Calculated properties

crystal, space group, case, functional, remark, maximum spin magnetic moment on a single atom [Bohr magnetons]
tetragonal VRb2F4, "I4/mmm, tetragonal", -, LDA, -, 2.628
orthorhombic Al3Gd2LaF18, "Immm, orthorhombic", -, HSE06, -, 6.839
Ta2S3, -, "(110) film, about 11 Å thick, with Mo for the outermost Ta", HSE06, -, 0.602
Y2NiF8, C2/m, "(110) surface, 11.0 Å film", SOGGA, -, 1.690
trigonal ReLi2I6, "P-31m, trigonal", -, HSE06, not the ground state, 2.289
tetragonal FeTlRb2O4, "I-4, tetragonal", -, rSCAN, not the ground state, 3.889
Ag2PbMnCl6, R-3, "(10-10) surface, 7.7 Å film", HSE06, doubtful: the result may have an error that comes from the set-up or the analysis, 4.556
Ag2Cu2TeO6, C2/m, "(010) surface, 13.2 Å film", HSE06, not the ground state, 0.755
rhombohedral Cr3Cu2SbSe8, "R-3m, rhombohedral", -, HSEsol, -, 3.119
cubic AlRuCrHf(110) surface, "F-43m, cubic", 11.0 Å thick film, HSE06, -, 3.605
HfNbV2O8, Cm, -, HSE06, -, 1.425
hexagonal CrN2(11-20) surface, "P-6m2, hexagonal", 9.4 Å thick film, r²SCAN+rVV10, doubtful, 2.457
orthorhombic MnInF3(100) surface, "Ama2, orthorhombic", 6.1 Å thick film, HSE06, not the ground state, 4.360
orthorhombic AlVF5(001) surface, "Immm, orthorhombic", 11.3 Å thick film, PBEsol+U, -, 2.841
NpSe3, P21/m, "sheet, 2 layers", HSE06+D3(BJ), -, 3.094
rhombohedral WCrN2(11-20) surface, "R3m, rhombohedral", 8.5 Å thick film, HISS, not the ground state, 3.353